## 4H-SiC (space group P63mc), Au on Si's site, on the hexagonal site of Si, net spin 1 μB at charge -2 and 0 μB at charge -3
HISS results
remark: this method missed its lab check
E(2−/3−) - E_VBM: 2.99 eV
E_CBM - E(2−/3−): 0.69 eV

## cubic Y2O3 (space group Ia-3, cubic), N_O, minimum-energy configuration at every charge state
DD-r²SCAN results
remark: not checked against measurements
E(2+/0) - E_VBM: 2.34 eV
pressure coefficient of the (+2/0) transition level relative to the valence band maximum: -7 meV/GPa
pressure coefficient of the energy separation from the (+2/0) level up to the CBM: 36 meV/GPa

## wurtzite GaN, Pb_Ga, minimum-energy configuration at every charge state
r2SCAN results
remark: not checked against measurements
acceptor ionization energy (0/1−): 2.29 eV
pressure coefficient of the (0/-1) transition level relative to the valence band maximum: 31 meV/GPa
pressure coefficient of the energy separation from the (0/-1) level up to the CBM: 5 meV/GPa

## interstitial Ir atom in OSG (SiCOH) with two methyl groups per three Si atoms, ground-state site in each structural model, averaged over models
r2SCAN results
remark: not checked against measurements; the glass is a bond-switching model; inside a band
E(2+/1+) - E_VBM: -0.47 eV

## alpha-quartz SiO2, K_i, M_tot = 1 μ_B at q = 0, M_tot = 0 μ_B at q = -1, metastable state at q = -1
HISS results
remark: one charge is never the lowest (negative U); this method missed its lab check
acceptor ionization energy (0/1−): 7.37 eV
E_CBM - E(0/1−): 1.60 eV

## α-Al2O3 (space group R-3c), Nb on Al's site, in its lowest form at each charge
HSE06 results
remark: not checked against measurements
E(2+/1+) - E_VBM: 3.57 eV
pressure coefficient of the (+2/+1) transition level relative to the valence band maximum: -1 meV/GPa
pressure coefficient of the energy separation from the (+2/+1) level up to the CBM: 53 meV/GPa

## an extra Mo atom in amorphous SiOₓ with x = 1.5, mean over cells' lowest sites
r²SCAN+rVV10 on r²SCAN geometries results
remark: not checked against measurements; the glass is a bond-switching model; inside a band
E(2+/1+) - E_VBM: -0.37 eV

## Hf on W's site beside an adatom of H in free-standing monolayer 2H-WS2
r²SCAN+rVV10 results
remark: the same atoms are lower as another defect; such values missed their lab check
acceptor ionization energy (0/1−): 0.72 eV
E_CBM - E(0/1−): 1.25 eV
Fermi-level position of the 0/-1 charge-state transition, with the vacuum level as zero: -5.23 eV

## zinc-blende InSb, Te_Sb
r²SCAN+rVV10 with HSE06 band edges + a hydrogenic model with r²SCAN's band mass results
remark: an unsure finite-size correction; spin-orbit coupling matters here, and is left out; this method missed its lab check
E(1+/0) - E_VBM: 0.36 eV
donor ionization energy (1+/0): 0.00 eV
measured: InSb (F-43m): defect level below the conduction band 0.6 meV (for Te, donor, Sb site), defect level below the conduction band 0.0006 eV (for Te, donor)

## selenium substituting for tin in a free-standing black-phosphorus-like puckered SnSe monolayer
r²SCAN+rVV10 results
remark: the same atoms are lower as another defect; an unsure charge correction; such values missed their lab check
E(0/2−) - E_VBM: 0.41 eV
E_CBM - E(0/2−): 0.98 eV
Fermi-level position of the 0/-2 charge-state transition, with the vacuum level as zero: -4.25 eV

## tetragonal rutile SnO2, Al_Sn
r²SCAN with HSE06 band edges results
remark: may be too deep; the host's gap may be too narrow; the carriers probably lie mostly on the host's atoms; this method missed its lab check
acceptor ionization energy (0/1−): 1.13 eV
E_CBM - E(0/1−): 1.72 eV

## β-Si3N4, P_Si-O_i, minimum-energy configuration at every charge state
r2SCAN results
remark: the pair may not be bound; not checked against measurements
E(1+/0) - E_VBM: 0.43 eV
pressure coefficient of the (+1/0) transition level relative to the valence band maximum: -8 meV/GPa
pressure coefficient of the energy separation from the (+1/0) level up to the CBM: 22 meV/GPa